Relaxed structures from a DFT study of Zn on Al's site near the interface of amorphous Al2O3 on amorphous InGaZnO4

They can include metastable forms and reference structures, such as a clean host or a free molecule. Learned potentials proposed many of the starting structures, and made any amorphous part.

A periodic cell (Al51Ga20In20O158Zn21, charge -1), relaxed in r2SCAN:
270
Lattice="11 0 0 0 11 0 0 0 25.6374" pbc="T T T"
O 0.269 9.9 0.235
Ga 8.321 3.697 0.349
O 7.561 9.377 0.279
Zn 6.915 0.171 0.639
In 2.561 3.887 0.558
O 5.642 7.064 0.561
Zn 3.545 0.505 0.666
Ga 5.669 5.218 1.079
O 9.006 5.272 1.141
In 3.536 7.454 1.072
In 9.419 9.041 1.074
O 5.844 3.154 1.196
In 10.947 6.103 1.171
O 1.301 7.712 1.214
O 3.822 5.318 1.418
O 9.081 2.605 1.65
O 3.325 9.796 1.613
O 3.07 2.128 1.693
Zn 10.981 2.85 1.672
O 0.414 0.926 1.761
Zn 1.451 9.629 1.844
O 0.927 4.428 2.209
O 5.832 0.219 2.358
O 8.803 10.547 2.494
Ga 5.793 2.047 2.587
O 9.614 7.509 2.576
O 6.397 5.526 2.867
Zn 8.449 5.78 2.972
Ga 10.366 0.271 3.106
O 4.303 7.669 3.071
Ga 2.843 1.969 3.48
Zn 8.84 2.842 3.542
O 0.4 9.7 3.523
In 4.275 9.843 3.486
O 7.154 2.037 3.843
O 1.049 6.676 3.758
O 4.599 2.639 3.908
Zn 4.978 4.649 3.951
Ga 1.34 4.836 3.992
Ga 10.735 7.949 3.981
In 7.376 10.869 4.139
O 2.933 0.323 4.235
O 9.346 4.514 4.287
Zn 2.883 7.081 4.26
In 6.026 7.279 4.298
O 1.639 2.97 4.398
O 10.104 1.435 4.51
O 6.019 9.343 4.484
O 3.207 5.152 4.58
O 7.914 6.866 5.034
Zn 1.603 10.138 5.049
O 2.961 8.786 5.134
Ga 5.717 2.39 5.51
O 6.166 4.201 5.534
O 8.755 10.036 5.512
Zn 0.11 2.923 5.673
O 10.647 8.098 5.787
O 0.841 4.87 5.922
O 6.581 0.857 5.956
In 8.263 4.962 5.981
O 5.049 6.795 6.133
In 2.785 4.013 6.39
In 9.762 0.517 6.512
O 4.14 2.304 6.6
In 8.661 8.21 6.615
Zn 0.279 6.504 6.738
O 0.82 10.721 6.733
In 3.873 8.264 6.944
O 9.706 2.606 7.041
Zn 2.736 0.898 7.084
O 1.487 2.489 7.188
O 4.129 10.367 7.319
Zn 5.633 5.362 7.371
O 9.397 6.269 7.406
O 1.736 7.652 7.612
In 6.339 10.795 7.681
O 7.408 4.409 7.812
O 7.019 8.785 7.807
Ga 0.795 9.26 7.886
O 3.98 4.488 8.041
O 8.418 0.392 8.169
In 8.068 2.534 8.522
Ga 4.391 2.69 8.559
O 10.093 9.014 8.595
O 6.057 1.86 8.651
In 0.233 3.03 8.797
Zn 8.52 5.493 9.04
O 3.313 1.143 9.12
O 4.178 8.304 9.06
Ga 3.853 10.197 9.229
O 5.908 6.093 9.262
O 1.927 9.737 9.343
O 10.931 1.093 9.522
O 9.43 3.792 9.648
Zn 2.229 7.583 9.577
In 6.289 8.126 9.661
O 5.679 10.375 9.817
O 1.682 3.88 10.003
In 9.334 10.937 10.027
Zn 1.629 0.499 10.103
Ga 9.966 7.884 10.11
O 8.296 7.056 10.222
Ga 4.669 5.27 10.326
O 4.525 3.402 10.383
O 0.463 6.903 10.362
Zn 6.084 1.258 10.556
O 8.036 1.514 10.594
O 3.18 6.394 10.759
Ga 2.869 2.99 11.192
O 9.747 9.351 11.279
In 1.193 5.313 11.586
O 2.166 1.381 11.687
In 9.179 2.852 11.726
O 3.379 9.371 11.801
O 5.419 5.926 12
Zn 7.506 6.283 11.967
Ga 4.211 7.506 11.956
O 5.887 8.48 11.955
O 5.197 1.22 12.236
O 10.947 3.678 12.255
O 8.104 4.54 12.373
Zn 5 10.323 12.38
O 2.833 4.227 12.526
O 10.106 1.052 12.718
Ga 0.924 1.261 13.025
Ga 9.794 8.935 13.079
O 8.296 7.754 13.196
Ga 2.286 9.139 13.305
Zn 4.347 4.891 13.422
O 0.545 8.288 13.389
O 3.25 7.373 13.489
O 0.588 5.625 13.616
Ga 5.925 2.036 13.676
O 7.782 2.185 13.737
Ga 6.692 8.451 13.759
O 1.516 10.757 13.909
O 5.87 3.84 13.993
Al 7.742 4.072 14.036
O 6.262 10.21 14.049
Al 0.066 4.006 14.052
O 0.996 2.517 14.311
Al 0.651 6.996 14.622
O 9.481 9.947 14.557
In 9.31 1.079 14.762
O 9.427 3.821 14.813
O 7.458 5.602 15.005
O 3.118 9.257 15.08
O 5.737 7.63 15.199
O 4.13 5.716 15.316
Al 3.652 7.534 15.305
O 5.327 1.465 15.372
O 10.203 7.256 15.574
O 1.978 6.797 15.721
Al 1.952 10.454 15.658
Al 6.199 10.947 15.661
O 3.08 3.417 15.809
Al 5.828 5.72 15.814
O 0.668 4.284 16.029
Al 8.638 6.51 16.024
Al 9.829 8.997 16.021
Al 1.405 2.534 16.062
Al 2.453 5.063 16.052
O 7.843 0.318 16.214
O 2.256 1.022 16.299
O 8.191 8.27 16.334
O 10.525 1.89 16.419
Al 4.597 2.775 16.411
O 0.449 9.698 16.372
Al 9.806 3.58 16.639
O 5.746 4.125 16.756
O 5.53 9.77 16.77
Al 6.519 8.248 16.924
O 8.069 2.816 17.214
O 8.919 5.158 17.157
O 3.961 7.695 17.246
O 6.652 6.424 17.342
Al 7.282 4.332 17.605
O 2.719 10.183 17.669
Al 7.908 1.163 17.775
O 2.511 5.228 17.819
Al 4.188 9.339 17.829
O 4.298 1.957 17.932
O 1.531 2.614 18.033
Al 2.631 1.083 18.148
Al 0.972 9.621 18.093
Al 2.722 6.903 18.272
O 10.311 3.538 18.466
O 1.371 7.976 18.521
O 6.488 0.546 18.629
Al 1.137 4.339 18.615
O 10.205 9.143 18.615
Al 10.898 1.831 18.678
O 6.756 8.534 18.695
O 0.884 0.252 18.83
O 9.336 0.853 18.764
O 0.104 5.788 18.816
Al 7.212 6.823 19.141
Al 9.457 5.086 19.183
O 7.474 4.776 19.3
O 8.95 6.871 19.309
Al 10.709 7.47 19.272
Al 5.13 1.538 19.483
O 4.551 9.386 19.597
Al 9.494 10.355 19.698
Al 6.386 9.998 19.796
O 3.317 0.919 19.895
O 3.475 6.757 19.853
O 1.811 4.29 20.319
O 5.975 6.429 20.349
O 0.478 1.973 20.448
O 6.059 2.8 20.43
O 8 10.218 20.525
Al 1.02 0.261 20.734
Al 4.836 7.798 20.695
Al 6.159 4.634 20.752
O 2.064 9.789 20.845
O 5.553 0.38 20.872
O 9.793 4.744 20.9
Al 2.96 5.489 20.953
O 0.16 7.482 20.992
Al 3.759 10.492 20.963
O 10.47 10.452 21.119
O 4.382 4.551 21.409
O 6.199 8.82 21.41
Al 1.336 3.042 21.51
Al 0.078 5.796 21.803
Al 1.721 8.194 21.784
Al 6.554 1.717 21.874
O 3.612 8.223 21.928
O 1.866 6.242 22.143
Al 7.567 9.648 22.145
O 8.287 2.325 22.267
O 7.248 4.834 22.256
Al 8.936 4.172 22.358
O 1.082 0.582 22.533
O 2.748 2.688 22.59
O 0.339 3.949 22.638
O 3.867 0.005 22.752
Al 10.656 10.283 22.885
O 6.922 0.119 23.015
O 9.032 9.079 22.996
Al 4.228 3.78 23.063
O 9.791 5.951 23.071
O 5.643 2.61 23.16
Al 2.547 1.037 23.326
O 0.781 8.888 23.276
O 4.864 5.644 23.629
Zn 4.084 7.45 23.612
Al 6.596 5.576 23.73
Al 9.214 7.448 23.743
Al 5.299 10.683 23.742
Al 8.713 1.717 23.887
O 7.489 7.084 24.129
O 10.027 0.532 24.181
O 9.313 3.523 24.249
O 5.389 9.018 24.229
Al 0.098 3.909 24.353
O 4.024 3.337 24.819
O 2.729 7.913 24.85
O 2.159 0.566 24.958
Al 5.697 2.557 25.032
Al 1.008 8.367 25.016
O 5.197 0.73 25.209
O 7.512 1.875 25.205
O 6.777 4.542 25.182
O 1.003 5.116 25.235
O 10.22 7.642 25.215
Al 6.532 8.162 25.196
O 0.571 2.56 25.385
Al 0.462 0.728 25.507

A periodic cell (Al51Ga20In20O158Zn21, net moment 1 μB), relaxed in r2SCAN:
270
Lattice="11 0 0 0 11 0 0 0 25.6374" pbc="T T T"
Ga 8.335 3.701 0.311
O 7.563 9.401 0.346
O 0.255 9.927 0.257
O 5.613 7.045 0.414
In 2.551 3.919 0.515
Zn 6.907 0.197 0.673
Zn 3.542 0.523 0.668
Ga 5.654 5.222 1.085
O 8.971 5.3 1.081
In 3.517 7.476 1.06
In 9.428 9.065 1.113
O 5.834 3.206 1.195
In 10.936 6.122 1.163
O 1.315 7.723 1.197
O 3.808 5.349 1.368
O 3.079 2.179 1.65
O 9.09 2.636 1.632
O 3.335 9.813 1.601
Zn 10.99 2.877 1.671
O 0.416 0.96 1.762
Zn 1.465 9.648 1.853
O 0.921 4.464 2.193
O 5.818 0.262 2.349
O 8.813 10.581 2.51
Ga 5.801 2.085 2.589
O 9.631 7.503 2.573
O 6.391 5.569 2.837
Zn 8.445 5.783 2.945
O 4.339 7.687 3.036
Ga 10.384 0.294 3.12
Ga 2.846 2.005 3.447
Zn 8.855 2.856 3.535
O 0.404 9.711 3.516
In 4.287 9.87 3.475
O 1.077 6.704 3.743
O 7.165 2.059 3.831
O 4.599 2.668 3.897
Zn 4.998 4.681 3.974
Ga 1.347 4.862 3.981
Ga 10.749 7.956 3.987
O 2.92 0.345 4.174
Zn 2.915 7.102 4.245
In 7.395 10.901 4.16
O 9.338 4.544 4.259
In 6.042 7.316 4.312
O 1.636 2.993 4.366
O 10.11 1.459 4.515
O 6.031 9.377 4.467
O 3.216 5.172 4.567
O 7.922 6.89 5.04
Zn 1.623 10.16 5.042
O 2.991 8.812 5.109
Ga 5.712 2.409 5.514
O 6.178 4.216 5.524
O 8.771 10.057 5.525
Zn 0.126 2.934 5.67
O 10.658 8.108 5.787
O 0.846 4.887 5.904
O 6.584 0.881 5.957
In 8.28 4.982 5.976
O 5.046 6.807 6.124
In 2.79 4.035 6.387
In 9.779 0.535 6.531
O 4.136 2.319 6.591
In 8.678 8.229 6.63
Zn 0.29 6.515 6.742
O 0.838 10.732 6.727
In 3.874 8.28 6.941
O 9.712 2.625 7.04
Zn 2.731 0.914 7.097
O 1.489 2.511 7.18
O 4.133 10.382 7.316
Zn 5.642 5.382 7.375
O 9.41 6.278 7.404
O 1.75 7.665 7.604
In 6.343 10.811 7.685
O 7.415 4.424 7.801
O 7.021 8.798 7.807
Ga 0.804 9.271 7.886
O 3.988 4.502 8.036
O 8.421 0.405 8.175
In 8.068 2.548 8.521
O 6.057 1.873 8.648
Ga 4.39 2.703 8.558
O 10.1 9.016 8.588
In 0.233 3.04 8.798
Zn 8.526 5.503 9.037
O 3.311 1.156 9.116
O 4.183 8.312 9.055
Ga 3.856 10.206 9.226
O 5.915 6.1 9.265
O 1.933 9.745 9.343
O 10.93 1.093 9.501
Zn 2.239 7.587 9.577
O 9.429 3.802 9.651
In 6.293 8.135 9.662
O 5.676 10.387 9.823
O 1.685 3.882 10.004
In 9.332 10.949 10.04
Zn 1.626 0.506 10.1
Ga 9.974 7.89 10.11
O 8.304 7.061 10.223
Ga 4.676 5.273 10.327
O 4.525 3.406 10.383
O 0.471 6.906 10.359
Zn 6.079 1.276 10.559
O 8.032 1.526 10.596
O 3.185 6.393 10.759
Ga 2.868 2.989 11.194
O 9.75 9.354 11.281
In 1.193 5.311 11.587
O 2.164 1.379 11.688
In 9.181 2.857 11.725
O 3.383 9.36 11.806
O 5.424 5.92 12.005
Zn 7.515 6.278 11.964
Ga 4.215 7.502 11.958
O 5.892 8.474 11.95
O 5.193 1.222 12.241
O 10.959 3.658 12.257
O 8.112 4.538 12.39
Zn 5.004 10.322 12.366
O 2.827 4.219 12.535
O 10.1 1.043 12.719
Ga 0.92 1.25 13.022
Ga 9.795 8.934 13.082
O 8.3 7.747 13.206
Ga 2.289 9.126 13.307
Zn 4.346 4.886 13.417
O 0.546 8.278 13.391
O 3.255 7.362 13.494
O 0.581 5.61 13.62
Ga 5.915 2.036 13.685
O 7.773 2.177 13.747
Ga 6.689 8.437 13.756
O 1.518 10.744 13.906
O 5.868 3.841 14.013
Al 7.745 4.056 14.046
O 6.253 10.193 14.047
Al 0.069 3.988 14.052
O 0.971 2.486 14.331
Al 0.653 6.984 14.621
O 9.485 9.941 14.568
In 9.309 1.076 14.764
O 9.434 3.791 14.824
O 7.469 5.577 15.028
O 3.116 9.24 15.096
O 5.744 7.607 15.21
O 4.126 5.7 15.325
Al 3.646 7.513 15.308
O 5.318 1.453 15.38
O 10.209 7.242 15.58
O 1.975 6.781 15.726
Al 1.94 10.438 15.65
Al 6.193 10.934 15.652
O 3.075 3.401 15.818
Al 5.826 5.686 15.812
O 0.667 4.269 16.041
Al 8.651 6.494 16.028
Al 9.831 8.98 16.026
Al 1.413 2.52 16.072
Al 2.449 5.05 16.059
O 7.833 0.315 16.208
O 2.247 0.998 16.31
Al 4.59 2.758 16.423
O 8.195 8.248 16.351
O 0.455 9.669 16.38
O 10.534 1.877 16.474
Al 9.822 3.583 16.647
O 5.741 4.104 16.775
O 5.539 9.755 16.774
Al 6.516 8.221 16.919
O 8.075 2.818 17.22
O 8.938 5.155 17.178
O 3.964 7.671 17.266
O 6.653 6.389 17.36
Al 7.285 4.333 17.61
O 2.713 10.16 17.691
Al 7.89 1.163 17.761
O 2.515 5.212 17.83
Al 4.186 9.324 17.809
O 4.274 1.941 17.944
O 1.542 2.595 18.051
Al 0.977 9.591 18.1
Al 2.621 1.05 18.156
Al 2.738 6.875 18.305
O 10.32 3.53 18.48
O 6.472 0.557 18.634
Al 10.875 1.806 18.609
O 1.379 7.944 18.558
O 10.203 9.109 18.604
Al 1.177 4.306 18.652
O 6.748 8.508 18.701
O 0.859 0.236 18.816
O 9.311 0.83 18.75
O 0.144 5.747 18.93
Al 7.221 6.804 19.131
Al 9.473 5.049 19.208
O 7.484 4.735 19.326
O 8.956 6.833 19.31
Al 10.702 7.447 19.282
Al 5.086 1.507 19.492
O 4.559 9.369 19.582
Al 9.47 10.326 19.663
Al 6.376 9.996 19.776
O 3.332 0.847 19.907
O 3.511 6.704 19.89
O 1.94 4.238 20.347
O 0.446 1.966 20.43
O 5.985 6.405 20.354
O 5.93 2.846 20.465
O 7.983 10.175 20.501
Al 0.946 0.252 20.711
Al 4.858 7.791 20.669
Al 6.197 4.646 20.775
O 1.967 9.776 20.803
O 5.598 0.377 20.888
O 9.783 4.715 20.942
O 0.074 7.499 21.018
Al 3.694 10.366 20.969
Al 2.963 5.508 21.051
O 10.405 10.45 21.105
O 6.191 8.796 21.44
Al 1.32 3.012 21.482
O 4.409 4.687 21.745
Al 6.587 1.687 21.802
Al 0.055 5.804 21.815
Al 1.634 8.208 21.759
O 3.583 8.362 21.825
O 1.834 6.321 22.129
Al 7.573 9.635 22.133
O 8.265 2.349 22.22
O 7.223 4.849 22.294
Al 8.904 4.157 22.38
O 1.01 0.515 22.525
O 2.718 2.488 22.511
O 0.45 3.992 22.639
O 3.868 10.942 22.756
Al 10.602 10.273 22.875
O 7.038 0.163 23.014
Al 4.155 3.402 22.961
O 9.036 9.089 22.995
O 5.622 2.422 23.139
O 9.799 5.946 23.102
Al 2.482 0.874 23.307
O 0.744 8.886 23.277
Zn 4.099 7.957 23.585
Al 6.677 5.679 23.749
O 4.985 6.207 23.679
Al 5.367 10.855 23.723
Al 8.646 1.657 23.837
Al 9.284 7.477 23.752
O 9.992 0.529 24.18
O 9.313 3.517 24.19
O 7.578 7.142 24.172
O 5.502 9.193 24.238
Al 0.094 3.928 24.333
O 4.067 3.471 24.725
O 2.741 8.068 24.858
O 2.136 0.548 24.964
Al 5.726 2.634 25.039
Al 1 8.415 25.032
O 6.727 4.531 25.108
O 5.194 0.818 25.228
O 7.509 1.92 25.199
O 0.994 5.139 25.22
O 10.242 7.672 25.237
Al 6.575 8.219 25.183
O 0.573 2.579 25.364
Al 0.433 0.748 25.514

A periodic cell (Al51Ga20In20O158Zn21, charge +1), relaxed in r2SCAN:
270
Lattice="11 0 0 0 11 0 0 0 25.6374" pbc="T T T"
Ga 8.324 3.715 0.321
O 7.582 9.441 0.288
O 0.259 9.92 0.266
In 2.573 3.94 0.514
O 5.699 7.124 0.612
Zn 6.906 0.214 0.661
Zn 3.544 0.535 0.672
Ga 5.687 5.253 1.091
O 8.985 5.302 1.101
In 3.596 7.515 1.085
In 9.414 9.076 1.104
O 5.832 3.209 1.19
In 10.947 6.121 1.158
O 1.378 7.712 1.164
O 3.833 5.38 1.345
O 9.097 2.639 1.628
O 3.354 9.812 1.611
O 3.079 2.188 1.655
Zn 0.001 2.88 1.661
O 0.425 0.958 1.761
Zn 1.48 9.657 1.848
O 0.935 4.466 2.19
O 5.835 0.272 2.364
O 8.816 10.583 2.513
Ga 5.807 2.101 2.589
O 9.655 7.513 2.558
O 6.402 5.544 2.877
Zn 8.455 5.787 2.954
Ga 10.387 0.297 3.114
O 4.33 7.697 3.087
Ga 2.847 2.015 3.449
Zn 8.86 2.861 3.525
O 0.416 9.714 3.509
In 4.294 9.881 3.498
O 1.081 6.718 3.715
O 7.163 2.087 3.846
O 4.601 2.679 3.903
Zn 4.993 4.686 3.982
Ga 1.353 4.87 3.977
Ga 10.75 7.968 3.986
In 7.391 10.91 4.149
O 2.924 0.356 4.181
O 9.358 4.541 4.266
Zn 2.903 7.115 4.27
In 6.051 7.316 4.313
O 1.644 3.005 4.377
O 10.119 1.466 4.51
O 6.039 9.378 4.484
O 3.216 5.186 4.579
O 7.936 6.888 5.037
Zn 1.619 10.176 5.042
O 2.977 8.823 5.132
Ga 5.707 2.41 5.515
O 8.774 10.062 5.511
O 6.166 4.226 5.561
Zn 0.122 2.953 5.665
O 10.659 8.111 5.787
O 6.571 0.878 5.95
O 0.849 4.908 5.9
In 8.303 4.982 5.978
O 5.055 6.813 6.136
In 2.787 4.047 6.395
In 9.774 0.55 6.51
O 4.13 2.33 6.601
In 8.673 8.239 6.619
O 0.835 10.748 6.73
Zn 0.291 6.525 6.753
In 3.875 8.282 6.95
O 9.706 2.645 7.034
Zn 2.72 0.922 7.101
O 1.484 2.529 7.188
O 4.129 10.384 7.325
Zn 5.653 5.371 7.357
O 9.412 6.286 7.413
O 1.743 7.675 7.611
In 6.336 10.809 7.675
O 7.423 4.434 7.804
O 7.024 8.802 7.807
Ga 0.799 9.283 7.882
O 3.994 4.511 8.057
O 8.417 0.413 8.151
In 8.066 2.545 8.522
O 6.056 1.874 8.649
Ga 4.388 2.695 8.56
O 10.095 9.033 8.595
In 0.221 3.047 8.798
Zn 8.532 5.505 9.041
O 3.302 1.157 9.12
O 4.174 8.31 9.069
O 5.908 6.104 9.244
Ga 3.85 10.21 9.233
O 1.926 9.751 9.347
O 10.921 1.107 9.516
Zn 2.228 7.607 9.581
O 9.415 3.8 9.661
In 6.294 8.142 9.661
O 5.676 10.381 9.817
O 1.662 3.89 10.023
In 9.332 10.927 10
Zn 1.615 0.51 10.103
Ga 9.965 7.897 10.112
O 8.296 7.061 10.223
Ga 4.643 5.268 10.271
O 4.511 3.403 10.384
O 0.464 6.915 10.354
Zn 6.085 1.256 10.553
O 8.036 1.502 10.588
O 3.167 6.389 10.75
Ga 2.86 2.99 11.189
O 9.742 9.358 11.283
In 1.185 5.337 11.588
O 2.154 1.388 11.69
In 9.165 2.825 11.735
O 3.385 9.355 11.799
Ga 4.213 7.5 11.944
O 5.895 8.454 11.948
O 5.414 5.897 11.969
Zn 7.511 6.283 11.962
O 5.194 1.213 12.23
O 10.914 3.705 12.267
O 8.118 4.544 12.386
Zn 5.003 10.313 12.376
O 2.827 4.231 12.533
O 10.111 1.06 12.739
Ga 0.931 1.237 13.04
Ga 9.793 8.93 13.083
O 8.299 7.74 13.203
Ga 2.292 9.12 13.302
Zn 4.357 4.898 13.403
O 0.548 8.278 13.387
O 3.263 7.35 13.483
O 0.595 5.62 13.622
Ga 5.923 2.029 13.667
O 7.781 2.184 13.733
Ga 6.694 8.435 13.763
O 1.527 10.738 13.909
O 5.873 3.841 13.978
Al 7.748 4.063 14.05
O 6.251 10.191 14.044
Al 0.065 4.01 14.075
O 1.001 2.519 14.305
Al 0.655 6.995 14.627
O 9.48 9.933 14.569
In 9.3 1.062 14.768
O 9.427 3.81 14.827
O 7.461 5.584 15.023
O 3.127 9.236 15.079
O 5.739 7.611 15.21
O 4.131 5.697 15.313
Al 3.657 7.514 15.303
O 5.322 1.458 15.36
O 10.209 7.241 15.585
O 1.983 6.786 15.722
Al 1.958 10.432 15.655
Al 6.184 10.932 15.652
O 3.076 3.405 15.814
Al 5.826 5.702 15.821
O 0.666 4.274 16.034
Al 8.648 6.493 16.027
Al 9.829 8.979 16.035
Al 1.412 2.523 16.061
Al 2.454 5.054 16.056
O 7.826 0.313 16.206
O 2.25 1.003 16.296
O 8.191 8.246 16.346
O 10.532 1.88 16.436
Al 4.593 2.76 16.407
O 0.46 9.669 16.366
Al 9.808 3.574 16.649
O 5.746 4.103 16.754
O 5.534 9.755 16.779
Al 6.518 8.225 16.927
O 8.073 2.812 17.22
O 8.93 5.152 17.179
O 3.963 7.67 17.264
O 6.646 6.394 17.361
Al 7.279 4.327 17.61
O 2.718 10.16 17.671
Al 7.893 1.156 17.763
O 2.507 5.215 17.828
Al 4.187 9.318 17.825
O 4.289 1.938 17.924
O 1.534 2.59 18.04
Al 2.628 1.058 18.139
Al 0.974 9.592 18.082
Al 2.73 6.881 18.298
O 10.317 3.523 18.476
O 1.367 7.948 18.547
O 6.48 0.543 18.637
Al 10.883 1.8 18.636
Al 1.161 4.305 18.634
O 10.188 9.108 18.578
O 9.32 0.824 18.745
O 6.749 8.507 18.706
O 0.87 0.224 18.817
O 0.123 5.75 18.906
Al 7.207 6.795 19.141
Al 9.453 5.045 19.209
O 7.475 4.741 19.321
O 8.948 6.836 19.324
Al 10.692 7.449 19.264
Al 5.106 1.517 19.473
O 4.548 9.358 19.603
Al 9.466 10.318 19.661
Al 6.376 9.982 19.785
O 3.324 0.885 19.886
O 3.481 6.725 19.892
O 1.884 4.244 20.333
O 0.446 1.943 20.436
O 5.965 6.396 20.354
O 5.98 2.811 20.452
O 7.982 10.186 20.517
Al 0.97 0.228 20.71
Al 4.844 7.778 20.699
Al 6.167 4.628 20.78
O 2.036 9.773 20.83
O 5.559 0.36 20.873
O 9.775 4.705 20.938
Al 2.953 5.487 21.019
O 0.105 7.479 21.001
Al 3.746 10.456 20.954
O 10.437 10.401 21.086
O 6.183 8.79 21.443
Al 1.313 3.004 21.482
O 4.379 4.594 21.614
Al 6.578 1.664 21.827
Al 0.051 5.774 21.822
Al 1.661 8.199 21.771
O 3.569 8.271 21.904
O 1.823 6.289 22.124
Al 7.565 9.624 22.144
O 8.269 2.323 22.241
O 7.219 4.838 22.287
Al 8.886 4.145 22.375
O 1.01 0.501 22.524
O 2.709 2.492 22.516
O 0.434 3.98 22.637
O 3.865 10.943 22.758
Al 4.154 3.429 22.948
Al 10.601 10.267 22.867
O 6.974 0.124 23.01
O 9.043 9.085 22.991
O 5.626 2.455 23.135
O 9.796 5.951 23.096
Al 2.48 0.878 23.311
O 0.748 8.874 23.271
Zn 4.107 7.756 23.616
Al 6.65 5.685 23.736
O 4.993 6.137 23.664
Al 9.27 7.47 23.761
Al 5.334 10.787 23.752
Al 8.684 1.693 23.867
O 10.001 0.526 24.185
O 9.315 3.522 24.199
O 7.57 7.143 24.185
Al 0.099 3.925 24.335
O 5.431 9.132 24.286
O 4.055 3.458 24.72
O 2.741 8.084 24.861
O 2.137 0.534 24.968
Al 5.718 2.631 25.029
Al 0.983 8.425 25.022
O 6.74 4.558 25.128
O 5.189 0.808 25.226
O 7.508 1.925 25.198
O 0.999 5.141 25.215
O 10.249 7.669 25.24
Al 6.571 8.212 25.211
O 0.575 2.574 25.361
Al 0.438 0.746 25.515
